Computed values

- Ga2CuGeO6 (P1, #1): DFT-r2SCAN bulk modulus K 197 GPa
- SrLiB3S6 (Cc, #9): DFT-r2SCAN bulk modulus K 26 GPa
- AlGaPd2Ti2 (P-6m2, #187): DFT-r2SCAN bulk modulus K 147 GPa
- Ca6Mg2N (Fm-3m): DFT-r2SCAN bulk modulus K 28 GPa
- MoVF6 (R-3, #148): r²SCAN+U bulk modulus K 31 GPa
- Zn3Pt2Zr2 (C2/m, #12): DFT-r2SCAN bulk modulus K 148 GPa
- CaCo2GeC (Cmcm): DFT-r2SCAN bulk modulus K 138 GPa
- Ir2Ni4Fe (C2/m, #12): DFT-r2SCAN bulk modulus K 236 GPa